crystal & case & theory & remark & result \\
\hline
O-terminated TiN(111) with 1 ML O on the sites of the next N layer and H on 1/3 of the O atoms & reaction O-H* + WCl5 → O-WCl4* + HCl, 0.93 nm² supercell & optB88-vdW//r2SCAN+rVV10 & r2SCAN+rVV10 missed its lab check on barriers; a lower path may exist; crowded by its periodic images; includes a surface proton's move; other bonds change too; the adsorbed molecule is an ion & activation barrier (from the adsorbed state) 1.12 eV \\
clean copper (111) surface & reaction AlHMe2 → AlMe2* + H* (AlHMe2 = hydridodimethylaluminium) at a full inhibitor layer of aniline (bound by aniline → C6H6N* + ½ H2; 5.4 per nm²), 10 Pa gas pressure, 1.48 nm² cell & transition-state theory on rev-vdW-DF2//r2SCAN+rVV10 & not checked against measurements; a lower path may exist; an inhibitor lifts off the surface, over an unknown barrier; from a constrained structure, not a true saddle; includes a rearrangement of the surface; other bonds change too; the inhibitors move aside, over an unknown barrier; the top may be a constrained point on the way into the layer; with estimated vibrations & log10 of the reverse rate constant in s⁻¹ (250 °C) 9.5 \\
OH-terminated amorphous SiO2 (4.1 OH nm⁻²) & reaction O-[C3H9Si]* + Al(iBu)3 → O-Al(iBu)2* + [C3H9Si]iBu (Al(iBu)3 = triisobutylaluminium) at a full inhibitor layer of (dimethylamino)trimethylsilane (bound by SiMe3(NMe2) + H* → SiC3H9* + C2H7N; 2.8 per nm²), 10 Pa gas pressure, 1.45 nm² cell & transition-state theory on HSE06-D3(BJ)//r2SCAN+rVV10 & not checked against measurements; from a constrained structure, not a true saddle; one patch of a glass that a learned potential made; the slab has a lower form; with estimated vibrations & log10 of the net rate per site in s⁻¹, ignoring competing reactions (150 °C) -24.0; log10 of the net rate per site in s⁻¹, ignoring competing reactions (250 °C) -20.1; log10 of the net rate per site in s⁻¹, ignoring competing reactions (350 °C) -17.5 \\
clean ruthenium (0001) surface & reaction SiH2(NEt2)2 → SiH(NEt2)2* + H* (SiH2(NEt2)2 = bis(diethylamino)silane) at a full inhibitor layer of butanethiol (bound by BuSH → C4H9S* + ½ H2; 5.7 per nm²), 1.57 nm² supercell & optB88-vdW//r2SCAN+rVV10 & not checked against measurements; a surface atom is drawn up, over an unknown barrier; from a constrained structure, not a true saddle; the inhibitors move aside, over an unknown barrier & transition-state energy (relative to the separated reactants) 5.02 eV; activation barrier (from the adsorbed state) 5.84 eV \\
Cl-covered m-HfO2(-111) (terminal: 2.3 nm⁻², bridging: 6.9 nm⁻²) & MoO2Cl2 adsorbed, 1.31 nm² supercell & transition-state theory on r2SCAN+rVV10 & not checked against measurements; includes the strain of a crowded layer & log10 of the rate constant of molecular desorption in s⁻¹ (150 °C) 12.2 \\
OH-terminated amorphous Al2O3 (7.2 OH nm⁻²) & reaction O-[C3H9Si]* + InMe3 → O-InMe2* + [C3H9Si]Me (InMe3 = trimethylindium) at a full inhibitor layer of (dimethylamino)trimethylsilane (bound by SiMe3(NMe2) + H* → SiC3H9* + C2H7N; 2.7 per nm²), less one molecule per cell,, 1.11 nm² supercell & HSE06-D3(BJ)//r2SCAN+rVV10 & not checked against measurements; one patch of a glass that a learned potential made; the slab has a lower form & reaction energy (from the separated reactants to the adsorbed products) -0.38 eV; reaction energy (from the separated reactants to the separated products) 0.29 eV \\
β-Si3N4(0001) with 6.0 OH and 6.0 NH per nm², carrying the product of O-H* + MoCp2H2 → O-MoH(C5H5)2* + H2 & H2 adsorbed, 1.50 nm² supercell & rev-vdW-DF2//r2SCAN+rVV10 & not checked against measurements; the slab has a lower form & molecular adsorption energy (negative if bound) -0.08 eV \\
clean tungsten (110) surface & reaction WOCl4 → WOCl3* + Cl* at a full inhibitor layer of butanethiol (bound by BuSH → C4H9S* + ½ H2; 6.1 per nm²), less one molecule per cell,, 1.48 nm² supercell & r2SCAN+rVV10 & not checked against measurements; a lower path may exist; its electronic state is in doubt; the inhibitors move aside, over an unknown barrier; the reference layer relaxed to a lower form; the top may be a constrained point on the way into the layer & transition-state energy (relative to the separated reactants) -1.42 eV \\
amorphous MoO3 with 4.1 OH per nm² (a model of molybdenum's native oxide) & reaction Ru(tmm)(CO)3 → Ru(tmm)(CO)2* + CO (Ru(tmm)(CO)3 = tricarbonyl(trimethylenemethane)ruthenium) at a full inhibitor layer of ethanol (bound by EtOH + OH* → C2H5O* + H2O; 3.4 per nm²), less one molecule per cell,, 1.46 nm² cell & HSE06-D3(BJ)//r2SCAN+rVV10 & not checked against measurements; one patch of a glass that a learned potential made & reaction energy (from the separated reactants to the adsorbed products) 0.72 eV; reaction energy (from the separated reactants to the separated products) 0.87 eV \\
clean platinum (111) surface & reaction Hf(NMe2)4 → Hf(NMe2)3* + NMe2* (Hf(NMe2)4 = tetrakis(dimethylamido)hafnium) at a full inhibitor layer of pyridine (bound by pyridine → C5H4N* + ½ H2; 4.2 per nm²), 10 Pa gas pressure, 1.67 nm² cell & transition-state theory on rev-vdW-DF2//r2SCAN+rVV10 & not checked against measurements; from a constrained structure, not a true saddle; with estimated vibrations & log10 of the rate constant of the reaction from the adsorbed state in s⁻¹ (250 °C) -25.3 \\
AlN(0001), with NH2 on three in four of the top Al atoms and NH3 on the rest, carrying the product of N-H* + Ru(EtCp)(dmpd) → N-Ru(EtCp)* + Hdmpd & reaction Ru(EtCp)* + H2 → RuH* + EtCpH, 1.00 nm² cell & r2SCAN+rVV10 & a structure isn't fully relaxed; the polar slab has an unscreened field; the precursor's own reaction is doubtful & length of the new Ru-H bond in the product 1.63 Å \\
clean molybdenum (110) surface & reaction C6H17N2Si* → CH2* + C5H15N2Si* at a full inhibitor layer of bis(dimethylamino)dimethylsilane (bound by SiMe2(NMe2)2 → SiC6H17N2* + ½ H2; 2.0 per nm²), 1.54 nm² supercell & r2SCAN+rVV10 & this method missed its lab check on layers' densities and losses & activation barrier 0.24 eV \\